DFT results

crystal  symmetry  system  method  remark  result
Sc3Al2N5  I4/mmm  -  r²SCAN  -  hole mass (harmonic mean over directions) 0.346 m_e
Mo2S3Te  Cm  -  r²SCAN+D3(BJ)  -  hole mass (harmonic mean over directions) 0.953 m_e
ordered GaP₀.₅Sb₀.₂₅As₀.₂₅  #82  -  LDA  -  hole mass (harmonic mean over directions) 0.124 m_e; shear modulus (Hill average) 47.21 GPa; Young's modulus (Hill average) 117.2 GPa; highest zone-centre vibration of the computed cell 367.3 cm⁻¹; energy of mixing from Ga2PAs and Ga2PSb in the I-42d structure 11.27 meV/atom; Poisson's ratio (Hill average) 0.241
Li₄PCl  #166  -  GGA-PBE  doubtful  hole mass (harmonic mean over directions) 0.501 m_e
NaAgCO₃  #194  -  r²SCAN  doubtful  hole mass (harmonic mean over directions) 1.653 m_e
Nb₂O₅  #55  -  GGA-PBEsol  doubtful  hole mass (harmonic mean over directions) 4.870 m_e
ZrSn₂S₆  #12  -  rev-vdW-DF2  -  hole mass (harmonic mean over directions) 0.468 m_e
Sr₂TiSnO₆  #225  -  PBE+U  doubtful  hole mass (harmonic mean over directions) 1.125 m_e
Ca₁₂N₄AsP₃  #6  -  rev-vdW-DF2  -  hole mass (harmonic mean over directions) 0.396 m_e
Tl4Se3S  Fmm2  -  optB86b-vdW  doubtful: the gap is so narrow that the bands may be inverted  hole mass (harmonic mean over directions) 0.490 m_e
ordered Hf₀.₅Zr₀.₅SSe  -  two-dimensional (2D) nanosheet  GGA-PBE  -  hole mass (harmonic mean over directions) 0.193 m_e
ordered Al₀.₈Ga₀.₂P₀.₆As₀.₄  #8  -  LDA  -  hole mass (harmonic mean over directions) 0.349 m_e
ZnGa2S4  R-3m  sheet, 1 layer  PBE+D3(BJ)  -  hole mass (harmonic mean over directions) 0.592 m_e
LuScSi₂O₇  #5  -  GGA-PBEsol  -  hole mass (harmonic mean over directions) 3.068 m_e; shear modulus (Hill average) 67.89 GPa; Young's modulus (Hill average) 178.1 GPa; highest zone-centre vibration of the computed cell 1087 cm⁻¹; energy of mixing from Sc2Si2O7 and Lu2Si2O7 in the C2/m structure 0.714 meV/atom; Poisson's ratio (Hill average) 0.311
GeSb₂SeTe₃  #160  -  r²SCAN+rVV10  -  hole mass (harmonic mean over directions) 0.632 m_e
As₂Si₃O₉  #176  two-dimensional (2D) nanosheet, 2 ML  PBE+D3(BJ)  -  hole mass (harmonic mean over directions) 5.657 m_e